At the ωB97X-D3(BJ) level, the gas-phase ligand exchange SnH3Cl + AlH3 → SnH4 + AlH2Cl shows a reacting Sn-Cl bond length in reactant 1 of 2.32 Å, a Sn–Cl Mayer bond order in the first reactant (reacting bond) of 0.94, a net charge on the Sn atom in reactant 1 by Hirshfeld partitioning of 0.45 e, a R_Al–H (reacting bond in reactant 2) of 1.59 Å, a MBO of the reacting Al–H bond in reactant 2 of 0.95 and a Hirshfeld charge at the Al center of the second reactant of 0.49 e.
According to ωB97X-D3(BJ), the gas-phase insertion reaction of SiF₂ with SnCl₂ giving Sn(SiClF₂)Cl has a reacting Sn-Cl bond length in reactant 1 of 2.35 Å, a Sn–Cl Mayer bond order in the first reactant (reacting bond) of 1.01 and a net charge on the Sn atom in reactant 1 by Hirshfeld partitioning of 0.49 e.
At the ωB97X-D3(BJ) level, an intermediate in the gas-phase ligand-exchange reaction Sn(CH₃)Cl + Al(CH₃)₃ → Sn(CH₃)₂ + Al(CH₃)₂Cl (singlet spin state, old bonds retained alongside the new) shows a length of the Sn–Cl bond that is cleaved in the reaction of 2.60 Å, a Mayer bond order of the reaction's scissile Sn–Cl bond of 0.48, a length of the Al–C bond that is cleaved in the reaction of 2.12 Å, a Mayer bond order of the reaction's scissile Al–C bond of 0.60, a separation of the tin and carbon atoms between which the reaction forms a bond of 2.45 Å and a Mayer bond order (MBO) of the Sn–C bond created during the reaction of 0.53.